crystal & symmetry & case & functional & remark & result & observed \\
\hline
monoclinic ordered In0.5Al0.5Sb & Cm & -2% strain applied along the [001] axis & PBEsol & - & unit-cell parameter a 16.74 Å; unit-cell edge length b 4.494 Å; unit cell dimension c 10.46 Å; crystal density 5.066 g/cm³; average nearest-neighbor distance ⟨d_NN⟩ 2.697 Å; min. Sb–1NN distance 2.645 Å & - \\
monoclinic ordered Mg0.5Hg0.25Zn0.25Te & Cm & - & PBEsol & - & incompressibility 40 GPa & - \\
orthorhombic GaBN2 & Pmm2 & - & rev-vdW-DF2 & - & atomic volume 12.0 A^3/atom & - \\
Zr2Fe2AsI & R3m & at 2.5 GPa & PBE & - & atomic volume 17.6 A^3/atom & - \\
hexagonal Cd3BiPAs2 & P-6m2 & - & MACE-MPA-0 (machine-learned potential) & - & formation energy per atom 0.06 eV atom⁻¹ & - \\
monoclinic ordered Zn0.5Cd0.5Bi2O6 & Pm & under biaxial strain of +1.6% in the (100) plane, other dimensions fixed & PBE & - & calculated bandgap 0.00 eV & - \\
CsCl-type RuSi & Pm-3m & +3.6% shear, axes [001] and [110] & r2SCAN & - & strain energy E_s 3.299 meV per atom; shear stress 2.712 GPa & - \\
γ-Li3PO4 & - & - & LDA & doubtful: it includes the strain energy of another functional's geometry & formation energy per atom -2.64 eV atom⁻¹ & Li3PO4 (orthorhombic): formation enthalpy -2092 kJ/mol \\
Gd4CoIn & F-43m & - & PBE+U & - & largest on-site spin moment 7.040 μ_B & - \\
LiSr2InSb2 & Pmn21 & +2.25% shear strain between [010] and [001] & PET-MAD-S 1.6 (machine-learned potential) & - & strain energy E_s 0.776 meV per atom; shear stress 0.353 GPa & - \\
ordered W0.5Mo0.5SSe & - & 2D sheet & PW91 & doubtful & CBM depth below vacuum 3.77 eV & - \\
monoclinic Cd3Zn3S5Se & Cm & under biaxial strain of +1% in the (001) plane, other dimensions fixed & Stillinger-Weber (force field) & - & strain energy E_s 2.363 meV per atom; avg. in-plane stress (+ = tension) 1.644 GPa & - \\
InVP2Cl2 & Pm & -0.5% biaxial strain in the (100) plane & rev-vdW-DF2 & - & net magnetization 0.33 μB/atom & - \\
trigonal In5GaTe2Se4 & P3m1 & +0.5% strain applied along the [11-20] axis & PBE+D3(BJ) & - & atomic volume 30.3 A^3/atom & - \\
rhombohedral ordered Ge2.5Si0.5N4 & R-3m & - & AM05 & doubtful: it includes the strain energy of another functional's geometry & formation energy per atom -0.33 eV atom⁻¹ & - \\
CuPt-ordered GaAs0.5Sb0.5 & - & -3% strain applied along the [0001] axis & r2SCAN & - & atomic volume 25.3 A^3/atom & - \\
PbB2SnO6 & R-3 & - & LAK & - & hole eff. mass (directional harmonic avg.) 1.936 m_0 & - \\
rock-salt TiN & - & - & PBEsol & - & density of states N(E) averaged over approximately E_F ± 0.2 eV 0.401 states/eV per atom; average Fermi velocity 7.377 10⁵ m/s; polycrystalline shear modulus in the Voigt-Reuss-Hill approximation 197.3 GPa; Hill Young's modulus E_H 485.9 GPa; elastic tensor component C11 640.4 GPa; elastic tensor component C12 131.5 GPa & shear modulus 210 GPa (polycrystal, 298 K), Young's modulus 343 GPa, C11 631 GPa (cubic), C12 165 GPa (cubic) \\
WZ AlAs & - & - & HSE06 & - & calculated lowest direct band-gap energy E_dir 2.531 eV & AlAs (F-43m): smallest direct gap 3.1 eV \\
trigonal In4Al2As3Sb3 & P3m1 & +1.6% strain applied along the [11-20] axis & PBEsol & - & atomic volume 29.8 A^3/atom & - \\
trigonal ordered HfS0.5Se1.5 & P3m1 & - & PET-OMAD-S (machine-learned potential) & doubtful: it includes the strain energy of another functional's geometry & formation energy per atom -1.39 eV atom⁻¹ & - \\
α-GeTe & - & under biaxial strain of +3% in the (0001) plane, other dimensions fixed & MACE-MPA-0 (machine-learned potential) & without LO-TO splitting & highest phonon wavenumber at q = 0 (without LO–TO splitting) 144 cm⁻¹ & unstrained GeTe (rhombohedral, R3m): highest zone-centre phonon 123 cm⁻¹ (A1 mode, Raman) \\
tetragonal Ba2SnTiO6 & P4/mmm & Pmmm initial structure & PBEsol & - & calculated lowest direct band-gap energy E_dir 1.989 eV & - \\
trigonal CuAlTe2 & P3m1 & -2% equibiaxial strain in (0001) & PET-OMAD-S (machine-learned potential) & - & softest optical mode frequency at q = 0 (negative if unstable) 35.93 cm⁻¹ & - \\